Simulation summary

DFT-r2SCAN predicts that the 102 O atoms in gallium zinc oxide (amorphous, 5 Ga per 1 Zn) (melt-quench model no. 6, without defects) (remark: not checked against measurements; a learned potential made the glass) has a mean initial-state 1s binding energy of the 28 O atoms bound to 2 Ga and 1 Zn minus that of all O atoms of -0.15 eV, a mean initial-state 1s binding energy of the 3 O atoms bound to 2 Ga and 2 Zn minus that of all O atoms of -0.11 eV, a mean initial-state ΔE_B(O 1s) for the 60 sites with O–Ga coordination number 3 (zero at the mean of all O sites) of 0.14 eV, a mean initial-state 1s binding energy of the 3 O atoms bound to 3 Ga and 1 Zn minus that of all O atoms of -0.01 eV and a mean initial-state 1s binding energy of the 5 O atoms bound to 1 Ga and 2 Zn minus that of all O atoms of -0.52 eV.
DFT-r2SCAN predicts that the 102 O atoms in amorphous oxide with a metal composition of In:Ga:Zn = 4:1:1 (melt-quench model no. 6, without defects) (remark: not checked against measurements; a learned potential made the glass) has a mean initial-state ΔE_B(O 1s) for the 18 sites with O–In coordination number 4 (zero at the mean of all O sites) of 0.06 eV, a mean initial-state 1s binding energy of the 3 O atoms bound to 1 In and 2 Ga minus that of all O atoms of 0.15 eV, a mean initial-state O 1s BE shift from the all-site mean for the 5 sites with 1 In, 1 Ga and 1 Zn nearest neighbours of 0.05 eV and a mean initial-state O 1s BE shift from the all-site mean for the 3 sites with 1 In, 1 Ga and 2 Zn nearest neighbours of 0.29 eV.